Computed values

We ran optB86b-vdW on Ti2RuB2 (space group P4/mbm) and found that its formation energy per atom is -0.91 eV per atom.

We ran HSE06 on Mo3B4 (space group Immm) and found that its formation energy per atom is -0.45 eV per atom.

When HfTi2MoN4 (space group P3m1) is calculated with r2SCAN, the formation energy per atom is -1.40 eV per atom.

We ran rMS-RPBEl on Ba2Ag2SnAs (space group P-6m2) (remark: doubtful: it includes the strain energy of another functional's geometry) and found that its formation energy per atom is -0.67 eV per atom.